Al2SrSi2 (P-3m1), +1.5% biaxial strain in the (0001) plane
functional: PET-MAD-S 1.6 (machine-learned potential)
average volume per atom: 23 Å3/atom

ordered CdSe0.25Te0.75 (P3m1), +2% biaxial strain in the (0001) plane
functional: PBE0@PBE
calculated direct gap Eg,dir: 1.677 eV

ordered In0.4Al0.6As (R3m), +1% biaxial strain in the (0001) plane
functional: LAK
calculated band gap Eg: 1.2 eV

MoWS2Se2 (Cm), +1.2% uniaxial strain along [001]
functional: PBE+D3(BJ)
d_max from W to its first coordination shell: 2.538 Å
average transverse strain: -0.270 %